Relaxed structures from a DFT study of the reaction AlMe2Cl → AlMeCl* + Me* (dissociative adsorption) on bare monoclinic HfO2(-111)

They can include metastable forms, forms that only their symmetry keeps from distorting, and reference structures, such as a clean host or a free molecule. Many lattices were held, and may come from another functional. Learned potentials proposed many of the starting structures, and made any amorphous part.

A slab (1 Al, 2 C, 1 Cl, 6 H, 36 Hf and 72 O atoms), relaxed in r2SCAN+rVV10 with the first 36 atoms held:
118
Lattice="11.8704 0 0 -4.9449 11.0328 0 0 0 25" pbc="T T F"
O 7.925 3.174 6
O 2.319 6.852 6
O -3.286 10.529 6
O 10.59 0.415 6.448
O 4.985 4.093 6.448
O -0.62 7.771 6.448
O 4.385 0.5 6.553
O -1.22 4.177 6.553
O 5.045 7.855 6.553
O 8.164 0.628 6.949
Hf 9.442 2.306 6.904
O 2.559 4.306 6.949
Hf 3.837 5.984 6.904
O -3.046 7.983 6.949
Hf -1.768 9.662 6.904
O 1.771 1.988 7.136
O 8.036 5.665 7.136
O 2.431 9.343 7.136
Hf 3.791 2.556 7.16
Hf -1.815 6.234 7.16
Hf 4.451 9.911 7.16
Hf 6.25 0.095 7.445
Hf 0.579 0.316 7.425
Hf 0.645 3.773 7.445
Hf 6.844 3.994 7.425
Hf 6.91 7.45 7.445
Hf 1.239 7.671 7.425
O 5.826 2.099 7.943
O 0.221 5.776 7.943
O 6.486 9.454 7.943
O -0.571 2.208 8.154
O 5.695 5.886 8.154
O 0.089 9.564 8.154
O 8.513 3.061 8.492
O 2.908 6.738 8.492
O -2.697 10.416 8.492
O 3.733 2.878 9.125
O -1.873 6.564 9.134
O 4.397 10.263 9.135
O 6.636 0.173 9.501
O 1.028 3.86 9.492
O 7.293 7.539 9.505
O 0.232 0.26 9.738
O 6.495 3.944 9.727
O 0.886 7.614 9.725
Hf 5.506 2.02 10.038
Hf -0.13 5.698 10.033
Hf 6.127 9.395 10.056
O 4.226 0.424 10.24
O -1.395 4.109 10.202
O 4.875 7.779 10.189
Hf 0.36 9.598 10.249
Hf -0.272 2.245 10.269
Hf 5.982 5.921 10.27
Hf 8.529 3.526 10.509
O 4.029 5.357 10.548
Hf 2.941 7.192 10.464
O -1.585 9.019 10.532
Hf -2.674 10.878 10.505
O 9.667 1.682 10.585
Hf 2.767 3.751 10.731
Hf -2.847 7.432 10.746
Hf 8.402 0.105 10.772
O 1.782 1.824 11.044
O 8.02 5.518 11.048
O 2.414 9.196 11.01
O 7.245 1.917 11.266
O 1.617 5.593 11.276
O -3.993 9.274 11.301
O 4.513 2.945 11.592
O -1.09 6.575 11.647
O 5.148 10.213 11.668
O -0.188 2.791 12.248
O 5.992 6.37 12.294
O 0.331 9.903 12.304
O 8.772 3.596 12.637
O 3.222 7.265 12.582
O -2.351 10.893 12.642
O 2.449 3.672 12.837
O -3.19 7.358 12.844
O 3.089 11.013 12.871
Hf 2.085 9.04 13.132
Hf 1.42 1.785 13.341
Hf 7.678 5.432 13.327
Hf 2.005 5.68 13.326
Hf 7.603 2.004 13.426
Hf -3.622 9.351 13.352
O 5.598 1.396 13.466
O 0.224 0.109 13.574
Hf 4.462 3.18 13.572
O 6.446 3.767 13.646
Hf -1.145 6.904 13.621
O 0.885 7.474 13.659
Hf 5.123 10.627 13.733
Hf -1.176 3.486 13.825
O 0.11 5.171 13.844
Hf 5.084 7.101 13.9
O 6.295 8.835 13.887
Hf -0.513 10.817 13.857
O 9.631 1.64 13.974
O 3.858 5.305 14.213
O 3.285 1.643 14.339
O -2.326 5.362 14.302
O -1.724 8.947 14.256
O 3.708 8.97 14.442
O 0.334 2.6 14.754
O 6.599 6.255 14.778
O 1.261 10.057 14.763
H 10.609 0.431 15.84
Al 2.861 10.101 15.785
Cl 7.282 1.581 15.938
C 4.879 10.758 16.173
H 5.381 9.845 16.521
H 9.479 0.252 17.069
H 1.711 8.408 17.317
C 2.44 9.213 17.466
H 3.319 8.78 17.955
H 1.991 9.909 18.184

A slab (1 Al, 2 C, 1 Cl, 6 H, 36 Hf and 72 O atoms), relaxed in r2SCAN+rVV10 with the first 36 atoms held:
118
Lattice="11.8704 0 0 -4.9449 11.0328 0 0 0 25" pbc="T T F"
O 7.925 3.174 6
O 2.319 6.852 6
O -3.286 10.529 6
O 10.59 0.415 6.448
O 4.985 4.093 6.448
O -0.62 7.771 6.448
O 4.385 0.5 6.553
O -1.22 4.177 6.553
O 5.045 7.855 6.553
O 8.164 0.628 6.949
Hf 9.442 2.306 6.904
O 2.559 4.306 6.949
Hf 3.837 5.984 6.904
O -3.046 7.983 6.949
Hf -1.768 9.662 6.904
O 1.771 1.988 7.136
O 8.036 5.665 7.136
O 2.431 9.343 7.136
Hf 3.791 2.556 7.16
Hf -1.815 6.234 7.16
Hf 4.451 9.911 7.16
Hf 6.25 0.095 7.445
Hf 0.579 0.316 7.425
Hf 0.645 3.773 7.445
Hf 6.844 3.994 7.425
Hf 6.91 7.45 7.445
Hf 1.239 7.671 7.425
O 5.826 2.099 7.943
O 0.221 5.776 7.943
O 6.486 9.454 7.943
O -0.571 2.208 8.154
O 5.695 5.886 8.154
O 0.089 9.564 8.154
O 8.513 3.061 8.492
O 2.908 6.738 8.492
O -2.697 10.416 8.492
O 3.736 2.88 9.131
O -1.865 6.566 9.132
O 4.379 10.246 9.127
O 6.632 0.174 9.503
O 1.033 3.87 9.501
O 7.291 7.52 9.502
O 0.232 0.264 9.732
O 6.492 3.935 9.724
O 0.89 7.615 9.723
Hf 5.505 2.011 10.036
Hf -0.124 5.703 10.033
Hf 6.106 9.403 10.069
O 4.216 0.426 10.24
O -1.393 4.113 10.196
O 4.882 7.761 10.218
Hf 0.362 9.599 10.249
Hf -0.277 2.246 10.267
Hf 5.988 5.908 10.259
Hf 8.532 3.52 10.5
Hf 2.946 7.198 10.477
O -1.584 9.019 10.537
Hf -2.683 10.876 10.495
O 9.66 1.69 10.574
O 4.026 5.359 10.562
Hf 2.77 3.751 10.739
Hf -2.849 7.429 10.737
Hf 8.423 0.09 10.787
O 1.774 1.828 11.043
O 8.029 5.508 11.035
O 2.402 9.187 11.031
O 7.234 1.92 11.285
O 1.63 5.622 11.292
O -3.997 9.26 11.281
O 4.52 2.928 11.611
O -1.094 6.569 11.648
O 5.138 10.224 11.635
O -0.213 2.793 12.249
O 5.985 6.25 12.306
O 0.337 9.946 12.298
O 8.771 3.585 12.629
O -2.391 10.879 12.619
O 3.248 7.338 12.669
O 2.44 3.681 12.833
O -3.216 7.332 12.828
O 3.058 11.022 12.871
Hf 2.069 9.089 13.162
Hf 1.392 1.778 13.32
Hf 7.713 5.389 13.309
Hf 2.003 5.692 13.337
Hf -3.694 9.332 13.327
Hf 7.588 1.985 13.409
O 0.209 0.097 13.527
O 5.594 1.387 13.578
Hf 4.455 3.17 13.586
Hf -1.152 6.913 13.614
O 0.872 7.485 13.629
O 6.461 3.735 13.715
Hf -1.174 3.488 13.842
O 6.205 8.779 13.776
Hf -0.62 10.813 13.824
O 0.121 5.181 13.868
Hf 5.14 7.017 13.898
Hf 5.117 10.673 13.891
O 9.587 1.675 14.056
O 3.857 5.278 14.229
O -1.785 8.939 14.223
O 3.246 1.64 14.318
O -2.312 5.352 14.302
O 0.338 2.603 14.747
O 3.54 9.257 14.666
O 6.658 6.222 14.784
O 0.989 9.953 14.815
Al 2.404 10.018 15.897
Cl 7.439 1.253 16.025
C 5.678 10.699 16.074
H 11.288 0.527 16.226
H 6.229 9.796 16.374
H 4.875 10.819 16.814
H 1.888 8.224 17.62
C 2.355 9.215 17.652
H 3.356 9.09 18.074
H 1.777 9.818 18.36

A slab (1 Al, 2 C, 1 Cl, 6 H, 36 Hf and 72 O atoms), relaxed in r2SCAN+rVV10 with the first 36 atoms held:
118
Lattice="11.8704 0 0 -4.9449 11.0328 0 0 0 25" pbc="T T F"
O 7.925 3.174 6
O 2.319 6.852 6
O -3.286 10.529 6
O 10.59 0.415 6.448
O 4.985 4.093 6.448
O -0.62 7.771 6.448
O 4.385 0.5 6.553
O -1.22 4.177 6.553
O 5.045 7.855 6.553
O 8.164 0.628 6.949
Hf 9.442 2.306 6.904
O 2.559 4.306 6.949
Hf 3.837 5.984 6.904
O -3.046 7.983 6.949
Hf -1.768 9.662 6.904
O 1.771 1.988 7.136
O 8.036 5.665 7.136
O 2.431 9.343 7.136
Hf 3.791 2.556 7.16
Hf -1.815 6.234 7.16
Hf 4.451 9.911 7.16
Hf 6.25 0.095 7.445
Hf 0.579 0.316 7.425
Hf 0.645 3.773 7.445
Hf 6.844 3.994 7.425
Hf 6.91 7.45 7.445
Hf 1.239 7.671 7.425
O 5.826 2.099 7.943
O 0.221 5.776 7.943
O 6.486 9.454 7.943
O -0.571 2.208 8.154
O 5.695 5.886 8.154
O 0.089 9.564 8.154
O 8.513 3.061 8.492
O 2.908 6.738 8.492
O -2.697 10.416 8.492
O 3.733 2.879 9.125
O -1.87 6.564 9.132
O 4.393 10.251 9.132
O 6.634 0.174 9.503
O 1.024 3.861 9.493
O 7.296 7.533 9.5
O 0.228 0.261 9.727
O 6.495 3.941 9.728
O 0.893 7.625 9.728
Hf 5.5 2.024 10.037
Hf -0.125 5.7 10.03
Hf 6.142 9.384 10.028
O 4.226 0.425 10.239
O -1.395 4.109 10.209
O 4.88 7.785 10.2
Hf -0.282 2.244 10.265
Hf 5.983 5.917 10.272
Hf 0.365 9.598 10.293
Hf 8.528 3.519 10.516
Hf 2.935 7.208 10.477
Hf -2.673 10.885 10.493
O 9.651 1.674 10.57
O 4.031 5.362 10.553
O -1.581 9.023 10.55
Hf 2.765 3.763 10.725
Hf -2.84 7.426 10.742
Hf 8.37 0.105 10.752
O 1.767 1.831 11.036
O 8.029 5.505 11.051
O 2.428 9.197 11.051
O 7.226 1.916 11.284
O 1.617 5.608 11.265
O -3.987 9.274 11.277
O 4.514 2.937 11.598
O -1.077 6.582 11.639
O 5.172 10.245 11.634
O -0.238 2.748 12.259
O 6 6.369 12.285
O 0.362 9.943 12.332
O 3.211 7.262 12.6
O -2.358 10.907 12.624
O 8.789 3.547 12.654
O 2.43 3.693 12.807
O -3.178 7.342 12.827
O 3.077 11.025 12.843
Hf 2.131 9.081 13.241
Hf 1.397 1.795 13.322
Hf 7.674 5.433 13.342
Hf 2.002 5.685 13.322
Hf -3.599 9.338 13.328
Hf 7.602 1.978 13.439
O 0.243 0.1 13.604
O 5.606 1.411 13.596
Hf 4.457 3.216 13.567
Hf -1.134 6.896 13.612
Hf 5.142 10.577 13.602
O 6.462 3.763 13.651
O 0.901 7.475 13.695
O 0.094 5.156 13.808
O 6.369 8.817 13.835
Hf -1.189 3.467 13.851
Hf 5.085 7.134 13.88
Hf -0.606 10.853 13.876
O 9.605 1.565 14.099
O 3.864 5.297 14.203
O -1.731 8.932 14.232
O 3.246 1.707 14.274
O -2.328 5.354 14.307
O 3.935 9.02 14.309
O 0.342 2.617 14.757
O 6.601 6.267 14.774
O 1.119 9.998 14.778
Cl 7.324 1.614 16.086
H -1.651 10.838 16.102
Al 1.159 10.723 16.377
C 4.174 0.201 16.635
H 3.978 1.264 16.785
H 3.052 9.49 17.578
H -0.887 10.746 17.616
C 2.018 9.752 17.823
H 1.49 8.818 18.047
H 2.047 10.333 18.751

A slab (1 Al, 2 C, 1 Cl, 6 H, 36 Hf and 72 O atoms), relaxed in r2SCAN+rVV10 with the first 36 atoms held:
118
Lattice="11.8704 0 0 -4.9449 11.0328 0 0 0 25" pbc="T T F"
O 7.925 3.174 6
O 2.319 6.852 6
O -3.286 10.529 6
O 10.59 0.415 6.448
O 4.985 4.093 6.448
O -0.62 7.771 6.448
O 4.385 0.5 6.553
O -1.22 4.177 6.553
O 5.045 7.855 6.553
O 8.164 0.628 6.949
Hf 9.442 2.306 6.904
O 2.559 4.306 6.949
Hf 3.837 5.984 6.904
O -3.046 7.983 6.949
Hf -1.768 9.662 6.904
O 1.771 1.988 7.136
O 8.036 5.665 7.136
O 2.431 9.343 7.136
Hf 3.791 2.556 7.16
Hf -1.815 6.234 7.16
Hf 4.451 9.911 7.16
Hf 6.25 0.095 7.445
Hf 0.579 0.316 7.425
Hf 0.645 3.773 7.445
Hf 6.844 3.994 7.425
Hf 6.91 7.45 7.445
Hf 1.239 7.671 7.425
O 5.826 2.099 7.943
O 0.221 5.776 7.943
O 6.486 9.454 7.943
O -0.571 2.208 8.154
O 5.695 5.886 8.154
O 0.089 9.564 8.154
O 8.513 3.061 8.492
O 2.908 6.738 8.492
O -2.697 10.416 8.492
O 3.733 2.88 9.125
O -1.87 6.564 9.132
O 4.394 10.251 9.132
O 6.634 0.173 9.502
O 1.024 3.861 9.493
O 7.296 7.532 9.501
O 0.229 0.261 9.728
O 6.496 3.942 9.728
O 0.892 7.624 9.728
Hf 5.5 2.024 10.038
Hf -0.125 5.7 10.03
Hf 6.143 9.384 10.029
O 4.225 0.426 10.237
O -1.396 4.109 10.21
O 4.88 7.785 10.199
Hf -0.282 2.245 10.265
Hf 5.983 5.917 10.273
Hf 0.365 9.597 10.288
Hf 8.528 3.519 10.517
Hf 2.936 7.207 10.476
O -1.581 9.023 10.548
Hf -2.673 10.885 10.493
O 9.652 1.674 10.571
O 4.032 5.362 10.554
Hf 2.765 3.763 10.725
Hf -2.84 7.427 10.744
Hf 8.371 0.105 10.751
O 1.766 1.832 11.036
O 2.429 9.197 11.048
O 8.03 5.505 11.054
O 7.227 1.917 11.282
O 1.617 5.607 11.266
O -3.988 9.274 11.28
O 4.513 2.938 11.598
O -1.077 6.582 11.64
O 5.172 10.244 11.634
O -0.239 2.75 12.259
O 6.002 6.374 12.286
O 0.361 9.942 12.326
O 3.213 7.26 12.6
O -2.356 10.907 12.622
O 8.789 3.545 12.656
O 2.431 3.693 12.809
O -3.175 7.345 12.832
O 3.077 11.025 12.84
Hf 2.135 9.08 13.236
Hf 1.396 1.796 13.321
Hf 7.674 5.433 13.343
Hf 2.003 5.685 13.323
Hf -3.597 9.341 13.332
Hf 7.6 1.977 13.442
O 0.243 0.102 13.597
O 5.603 1.41 13.584
Hf 4.457 3.215 13.569
O 6.461 3.763 13.649
Hf -1.132 6.897 13.613
Hf 5.144 10.578 13.601
O 0.902 7.476 13.692
O 0.094 5.157 13.809
O 6.372 8.82 13.845
Hf -1.191 3.467 13.851
Hf 5.087 7.134 13.882
Hf -0.601 10.845 13.865
O 9.604 1.563 14.102
O 3.864 5.298 14.206
O -1.727 8.941 14.236
O 3.245 1.704 14.279
O -2.327 5.355 14.307
O 3.936 9.02 14.305
O 0.34 2.614 14.757
O 6.603 6.267 14.775
O 1.12 10.002 14.767
H 3.434 0.397 16.096
Cl 7.301 1.621 16.077
Al 1.205 10.673 16.391
C 4.234 0.045 16.763
H -1.099 10.167 17.238
H 3.221 9.441 17.322
H 4.239 0.829 17.531
C 2.23 9.691 17.718
H 1.748 8.749 18.002
H 2.39 10.262 18.638

A slab (1 Al, 2 C, 1 Cl, 6 H, 36 Hf and 72 O atoms), relaxed in r2SCAN+rVV10 with the first 36 atoms held:
118
Lattice="11.8704 0 0 -4.9449 11.0328 0 0 0 25" pbc="T T F"
O 7.925 3.174 6
O 2.319 6.852 6
O -3.286 10.529 6
O 10.59 0.415 6.448
O 4.985 4.093 6.448
O -0.62 7.771 6.448
O 4.385 0.5 6.553
O -1.22 4.177 6.553
O 5.045 7.855 6.553
O 8.164 0.628 6.949
Hf 9.442 2.306 6.904
O 2.559 4.306 6.949
Hf 3.837 5.984 6.904
O -3.046 7.983 6.949
Hf -1.768 9.662 6.904
O 1.771 1.988 7.136
O 8.036 5.665 7.136
O 2.431 9.343 7.136
Hf 3.791 2.556 7.16
Hf -1.815 6.234 7.16
Hf 4.451 9.911 7.16
Hf 6.25 0.095 7.445
Hf 0.579 0.316 7.425
Hf 0.645 3.773 7.445
Hf 6.844 3.994 7.425
Hf 6.91 7.45 7.445
Hf 1.239 7.671 7.425
O 5.826 2.099 7.943
O 0.221 5.776 7.943
O 6.486 9.454 7.943
O -0.571 2.208 8.154
O 5.695 5.886 8.154
O 0.089 9.564 8.154
O 8.513 3.061 8.492
O 2.908 6.738 8.492
O -2.697 10.416 8.492
O 3.737 2.905 9.132
O -1.863 6.587 9.129
O 4.399 10.25 9.127
O 6.638 0.179 9.495
O 1.034 3.864 9.5
O 7.297 7.54 9.498
O 0.228 0.267 9.725
O 6.493 3.947 9.732
O 0.889 7.621 9.733
Hf 5.484 2.032 10.024
Hf -0.117 5.706 10.049
Hf 6.146 9.377 10.026
O 4.214 0.43 10.169
O -1.393 4.107 10.167
O 4.87 7.786 10.189
Hf -0.283 2.252 10.266
Hf 5.982 5.932 10.281
Hf 0.369 9.601 10.269
Hf 8.539 3.547 10.497
Hf 2.929 7.187 10.493
Hf -2.673 10.905 10.486
O 9.645 1.678 10.573
O 4.045 5.351 10.581
O -1.557 9.035 10.604
Hf 8.379 0.098 10.724
Hf -2.829 7.427 10.748
Hf 2.758 3.769 10.759
O 1.759 1.848 11.036
O 8.02 5.524 11.046
O 2.429 9.186 11.039
O 7.22 1.923 11.267
O 1.628 5.6 11.287
O -3.983 9.285 11.267
O 4.506 2.866 11.641
O -1.139 6.515 11.64
O 5.175 10.247 11.626
O -0.251 2.761 12.265
O 6.026 6.45 12.285
O 0.457 10.165 12.275
O 8.836 3.567 12.599
O 3.239 7.274 12.631
O -2.353 10.955 12.593
O 8.031 0.005 12.809
O 2.413 3.7 12.848
O -3.164 7.379 12.853
Hf 2.144 9.093 13.209
Hf 1.411 1.824 13.332
Hf 7.619 2.002 13.32
Hf 7.679 5.467 13.332
O 0.814 7.524 13.312
Hf -3.612 9.385 13.307
Hf 2.022 5.714 13.406
O 0.231 0.141 13.572
Hf 4.489 3.22 13.603
O 6.502 3.775 13.596
Hf -1.144 6.926 13.636
Hf 5.138 10.611 13.592
Hf -0.576 10.849 13.808
O 5.739 1.426 13.915
Hf -1.19 3.507 13.853
O 0.1 5.192 13.851
Hf 5.086 7.154 13.903
O 6.37 8.857 13.869
O 4.01 5.207 14.069
O 9.486 1.61 14.199
O -1.74 9.046 14.18
O 3.282 1.665 14.298
O -2.342 5.338 14.293
O 3.94 9.096 14.268
O 0.326 2.621 14.762
O 6.616 6.281 14.777
O 0.934 9.749 14.826
Cl 2.439 6.911 15.807
H -0.703 6.432 15.889
Al 0.873 8.627 16.225
C -0.679 7.4 16.422
H -1.683 7.833 16.41
H -0.528 7.027 17.447
H 2.582 9.803 17.714
C 1.537 9.496 17.836
H 0.972 10.402 18.086
H 1.495 8.842 18.713

A slab (1 Al, 2 C, 1 Cl, 6 H, 36 Hf and 72 O atoms), relaxed in r2SCAN+rVV10 with the first 36 atoms held:
118
Lattice="11.8704 0 0 -4.9449 11.0328 0 0 0 25" pbc="T T F"
O 7.924 3.174 6
O 2.319 6.852 6
O -3.286 10.529 6
O 10.59 0.416 6.448
O 4.985 4.093 6.448
O -0.62 7.771 6.448
O 4.385 0.5 6.553
O -1.22 4.177 6.553
O 5.045 7.855 6.553
O 8.164 0.628 6.949
Hf 9.442 2.306 6.904
O 2.559 4.306 6.949
Hf 3.837 5.984 6.904
O -3.046 7.983 6.949
Hf -1.768 9.662 6.904
O 1.771 1.988 7.136
O 8.036 5.665 7.136
O 2.431 9.343 7.136
Hf 3.79 2.556 7.16
Hf -1.815 6.234 7.16
Hf 4.451 9.911 7.16
Hf 6.25 0.095 7.445
Hf 0.579 0.316 7.425
Hf 0.645 3.773 7.445
Hf 6.844 3.994 7.425
Hf 6.91 7.45 7.445
Hf 1.239 7.671 7.425
O 5.826 2.098 7.943
O 0.221 5.776 7.943
O 6.486 9.454 7.943
O -0.571 2.208 8.154
O 5.695 5.886 8.154
O 0.09 9.564 8.154
O 8.513 3.06 8.492
O 2.908 6.738 8.492
O -2.697 10.416 8.492
O 3.733 2.879 9.125
O -1.87 6.564 9.132
O 4.394 10.251 9.133
O 6.634 0.173 9.503
O 1.024 3.861 9.493
O 7.296 7.532 9.5
O 0.229 0.261 9.728
O 6.496 3.941 9.728
O 0.893 7.625 9.729
Hf 5.5 2.023 10.037
Hf -0.125 5.7 10.03
Hf 6.142 9.384 10.029
O 4.226 0.425 10.239
O -1.395 4.108 10.21
O 4.88 7.785 10.2
Hf -0.282 2.244 10.265
Hf 5.983 5.917 10.273
Hf 0.365 9.598 10.293
Hf 8.528 3.519 10.516
Hf 2.935 7.208 10.477
O -1.581 9.023 10.549
Hf -2.673 10.885 10.494
O 9.652 1.674 10.572
O 4.031 5.362 10.553
Hf 2.765 3.763 10.725
Hf -2.84 7.426 10.743
Hf 8.371 0.104 10.752
O 1.766 1.832 11.036
O 8.029 5.504 11.053
O 2.429 9.197 11.052
O 7.227 1.917 11.284
O 1.617 5.608 11.266
O -3.987 9.274 11.278
O 4.514 2.938 11.597
O -1.077 6.582 11.639
O 5.172 10.244 11.635
O -0.239 2.749 12.26
O 6 6.371 12.286
O 0.361 9.941 12.332
O 3.211 7.261 12.601
O -2.358 10.907 12.625
O 8.79 3.546 12.655
O 2.43 3.694 12.807
O -3.179 7.342 12.828
O 3.078 11.025 12.843
Hf 2.131 9.081 13.241
Hf 1.397 1.795 13.322
Hf 7.674 5.433 13.343
Hf 2.002 5.685 13.324
Hf -3.599 9.338 13.329
Hf 7.602 1.978 13.439
O 0.242 0.101 13.6
O 5.607 1.411 13.592
Hf 4.457 3.217 13.566
Hf -1.133 6.896 13.612
Hf 5.143 10.577 13.603
O 6.462 3.763 13.652
O 0.901 7.475 13.699
O 0.095 5.155 13.811
O 6.37 8.818 13.842
Hf -1.189 3.466 13.852
Hf 5.086 7.133 13.881
Hf -0.606 10.853 13.875
O 9.604 1.565 14.103
O 3.864 5.296 14.206
O -1.731 8.932 14.231
O 3.247 1.708 14.273
O -2.328 5.354 14.308
O 3.935 9.019 14.307
O 0.342 2.614 14.758
O 6.602 6.268 14.775
O 1.118 9.999 14.777
Cl 7.32 1.617 16.086
H -1.648 10.827 16.088
Al 1.158 10.725 16.375
C 4.17 0.198 16.627
H 3.964 1.259 16.776
H 3.064 9.501 17.546
H -0.897 10.741 17.606
C 2.031 9.752 17.811
H 1.516 8.811 18.036
H 2.071 10.327 18.743

A slab (1 Al, 2 C, 1 Cl, 6 H, 36 Hf and 72 O atoms), relaxed in r2SCAN+rVV10 with the first 36 atoms held:
118
Lattice="11.8704 0 0 -4.9449 11.0328 0 0 0 25" pbc="T T F"
O 7.925 3.174 6
O 2.319 6.852 6
O -3.286 10.529 6
O 10.59 0.415 6.448
O 4.985 4.093 6.448
O -0.62 7.771 6.448
O 4.385 0.5 6.553
O -1.22 4.177 6.553
O 5.045 7.855 6.553
O 8.164 0.628 6.949
Hf 9.442 2.306 6.904
O 2.559 4.306 6.949
Hf 3.837 5.984 6.904
O -3.046 7.983 6.949
Hf -1.768 9.662 6.904
O 1.771 1.988 7.136
O 8.036 5.665 7.136
O 2.431 9.343 7.136
Hf 3.791 2.556 7.16
Hf -1.815 6.234 7.16
Hf 4.451 9.911 7.16
Hf 6.25 0.095 7.445
Hf 0.579 0.316 7.425
Hf 0.645 3.773 7.445
Hf 6.844 3.994 7.425
Hf 6.91 7.45 7.445
Hf 1.239 7.671 7.425
O 5.826 2.099 7.943
O 0.221 5.776 7.943
O 6.486 9.454 7.943
O -0.571 2.208 8.154
O 5.695 5.886 8.154
O 0.089 9.564 8.154
O 8.513 3.061 8.492
O 2.908 6.738 8.492
O -2.697 10.416 8.492
O 3.73 2.89 9.133
O -1.868 6.568 9.123
O 4.412 10.254 9.122
O 6.624 0.193 9.496
O 1.039 3.863 9.505
O 7.293 7.537 9.498
O 0.235 0.263 9.736
O 6.489 3.939 9.72
O 0.878 7.613 9.737
Hf 5.478 2.03 10.023
Hf -0.11 5.706 10.036
Hf 6.148 9.379 10.032
O 4.209 0.427 10.218
O -1.386 4.1 10.174
O 4.881 7.779 10.2
Hf -0.275 2.249 10.271
Hf 5.98 5.916 10.273
Hf 0.351 9.609 10.292
Hf 8.545 3.538 10.491
Hf 2.937 7.186 10.48
Hf -2.673 10.885 10.519
O 9.655 1.676 10.57
O 4.038 5.351 10.566
O -1.584 9.022 10.572
Hf 8.382 0.104 10.702
Hf -2.846 7.425 10.729
Hf 2.759 3.767 10.766
O 8.018 5.503 11.029
O 2.441 9.195 10.951
O 1.767 1.833 11.061
O 7.223 1.925 11.263
O 1.635 5.617 11.297
O -3.994 9.281 11.291
O 4.517 2.898 11.63
O -1.15 6.508 11.612
O 5.168 10.237 11.632
O -0.253 2.748 12.274
O 6.005 6.358 12.295
O 0.397 10.017 12.311
O 8.837 3.558 12.61
O 3.265 7.333 12.651
O -2.39 10.915 12.689
O 2.403 3.715 12.838
O -3.227 7.333 12.805
O 3.098 11.019 12.774
Hf 2.048 9.1 13.082
Hf 1.409 1.796 13.334
Hf 7.604 1.981 13.316
Hf 7.71 5.42 13.309
O 0.816 7.489 13.333
Hf -3.617 9.337 13.339
Hf 2.013 5.726 13.404
O 0.197 0.111 13.604
Hf 4.484 3.228 13.593
O 6.507 3.76 13.612
Hf -1.16 6.909 13.572
Hf 5.128 10.614 13.598
O 6.277 8.829 13.836
O 5.723 1.429 13.896
Hf -1.175 3.496 13.871
O 0.117 5.174 13.882
Hf 5.118 7.067 13.913
O 3.975 5.224 14.114
O -1.734 8.859 14.133
Hf -0.607 10.888 14.072
O 9.468 1.581 14.208
O 3.268 1.735 14.265
O -2.328 5.34 14.301
O 3.824 9.2 14.539
O 0.316 2.589 14.77
O 6.649 6.244 14.777
O 1.263 9.852 14.807
Al 2.562 9.302 15.866
Cl 2.361 7.019 15.981
C -1.092 10.751 16.246
H -2.158 10.935 16.451
H -0.831 9.784 16.689
H 4.4 0.5 16.794
H 8.244 0.123 17.444
C 2.972 10.117 17.564
H 3.759 9.587 18.109
H 2.084 10.135 18.203

A slab (1 Al, 2 C, 1 Cl, 6 H, 36 Hf and 72 O atoms), relaxed in r2SCAN+rVV10 with the first 36 atoms held:
118
Lattice="11.8704 0 0 -4.9449 11.0328 0 0 0 25" pbc="T T F"
O 7.925 3.174 6
O 2.319 6.852 6
O -3.286 10.529 6
O 10.59 0.415 6.448
O 4.985 4.093 6.448
O -0.62 7.771 6.448
O 4.385 0.5 6.553
O -1.22 4.177 6.553
O 5.045 7.855 6.553
O 8.164 0.628 6.949
Hf 9.442 2.306 6.904
O 2.559 4.306 6.949
Hf 3.837 5.984 6.904
O -3.046 7.983 6.949
Hf -1.768 9.662 6.904
O 1.771 1.988 7.136
O 8.036 5.665 7.136
O 2.431 9.343 7.136
Hf 3.791 2.556 7.16
Hf -1.815 6.234 7.16
Hf 4.451 9.911 7.16
Hf 6.25 0.095 7.445
Hf 0.579 0.316 7.425
Hf 0.645 3.773 7.445
Hf 6.844 3.994 7.425
Hf 6.91 7.45 7.445
Hf 1.239 7.671 7.425
O 5.826 2.099 7.943
O 0.221 5.776 7.943
O 6.486 9.454 7.943
O -0.571 2.208 8.154
O 5.695 5.886 8.154
O 0.089 9.564 8.154
O 8.513 3.061 8.492
O 2.908 6.738 8.492
O -2.697 10.416 8.492
O 3.73 2.872 9.129
O -1.872 6.55 9.131
O 4.394 10.237 9.126
O 6.62 0.179 9.501
O 1.032 3.868 9.503
O 7.292 7.527 9.5
O 0.231 0.255 9.737
O 6.489 3.934 9.713
O 0.886 7.615 9.724
Hf 5.49 2.017 10.036
Hf -0.122 5.705 10.031
Hf 6.138 9.384 10.033
O -1.387 4.103 10.215
O 4.894 7.772 10.233
O 4.22 0.418 10.275
Hf -0.274 2.242 10.266
Hf 5.985 5.898 10.259
Hf 0.35 9.592 10.302
Hf 8.534 3.512 10.501
Hf 2.943 7.209 10.476
O -1.605 9.014 10.526
Hf -2.676 10.87 10.517
O 9.655 1.672 10.556
O 4.026 5.364 10.554
Hf 8.367 0.108 10.726
Hf 2.767 3.759 10.739
Hf -2.849 7.421 10.741
O 1.779 1.822 11.042
O 8.029 5.486 11.028
O 2.427 9.194 11
O 7.222 1.926 11.275
O 1.636 5.643 11.285
O -4.008 9.263 11.298
O 4.528 2.945 11.6
O -1.092 6.578 11.633
O 5.155 10.247 11.626
O -0.226 2.729 12.257
O 5.983 6.226 12.305
O 0.32 9.827 12.337
O 8.787 3.544 12.64
O 3.256 7.356 12.687
O -2.423 10.883 12.683
O 2.427 3.697 12.806
O -3.254 7.293 12.803
O 3.051 11.017 12.785
Hf 2.025 9.096 13.171
Hf 1.394 1.763 13.33
Hf 7.732 5.367 13.309
Hf 2.007 5.691 13.336
Hf 7.58 1.958 13.419
Hf -3.655 9.302 13.35
O 0.2 0.064 13.649
O 5.604 1.397 13.642
Hf 4.465 3.193 13.573
Hf -1.143 6.89 13.605
Hf 5.106 10.612 13.596
O 6.484 3.728 13.709
O 0.895 7.446 13.708
Hf -1.17 3.459 13.846
O 0.121 5.129 13.801
O 6.198 8.782 13.813
Hf 5.151 6.983 13.898
O 9.614 1.568 14.031
Hf -0.673 10.864 14.044
O -1.783 8.823 14.137
O 3.866 5.275 14.233
O 3.23 1.744 14.27
O -2.304 5.328 14.304
O 3.697 9.415 14.676
O 0.328 2.586 14.762
O 6.676 6.21 14.784
O 1.132 9.972 14.787
Al 2.489 10.085 15.893
Cl 7.565 1.302 16.066
C -1.237 10.768 16.208
H -2.313 10.919 16.387
H 4.211 0.555 16.743
H -0.948 9.825 16.686
H 2.233 8.216 17.601
C 2.526 9.271 17.643
H 3.514 9.314 18.112
H 1.825 9.77 18.321
